LAK predicts that EuBaHfTiO₆ (space group F4̄3m) has a total magnetic moment per atom of 0.70 Bohr magnetons per atom.